cubic CdTe, B dopant on a Cd site (B_Cd) by DD-RSH-CAM → distance between B and its nearest neighbor Te in the +1 charge state 2.34 angstrom, Δr(B) from the lattice site, q = +1 0.03 angstrom